Simulation summary

ScNi6P4 [P-6m2, #187], Va(Ni)^{0} center (11-fold site), calculated in a cell of 33 atoms by mTASK → density of states within about 0.4 eV of the Fermi level 0.448 states/eV per atom
Pd2AgAuSb8 [I4/mmm] by HSEsol → density of states within about 0.4 eV of the Fermi level 0.340 states/eV per atom
Ni3AuPb6 [C2/m, #12] by HSE06 → density of states within about 0.4 eV of the Fermi level 0.392 states/eV per atom
Ti2Rh [I4/mmm], Nb substituting for Ti, 10% Nb by LDA → density of states within about 0.4 eV of the Fermi level 0.671 states/eV per atom
Sc2PSe [R-3m, #166] by PBEsol → density of states within about 0.4 eV of the Fermi level 0.376 states/eV per atom
Mg5Al9 [R-3m], neutral Mg-on-Al antisite (site 2 of 3), 56-atom cell by HSE06 → density of states within about 0.4 eV of the Fermi level 0.366 states/eV per atom
In2AlSb3 [P1] by MS-PBEl → density of states within about 0.4 eV of the Fermi level 0.384 states/eV per atom
Pt3TaTeSe7, atomically thin sheet by r2SCAN+SOC → density of states within about 0.4 eV of the Fermi level 0.411 states/eV per atom
Ta2Si (ditantalum silicide) [I4/mcm, #140], Hf(Ta) center, 1-in-16 replacement by r2SCAN → density of states within about 0.4 eV of the Fermi level 0.535 states/eV per atom
Ca6Cu2N4SO [I4/mmm, #139] by r2SCAN+rVV10 → density of states within about 0.4 eV of the Fermi level 0.470 states/eV per atom
Ta10AlZn [C2/m, #12] by PBEsol → density of states within about 0.4 eV of the Fermi level 0.942 states/eV per atom, energy of mixing from Ta5Al and Ta5Zn in the Cmmm structure -0.771 meV/atom
TiTa2Ru6Al3 [P-3m1] by PBEsol → density of states within about 0.4 eV of the Fermi level 0.477 states/eV per atom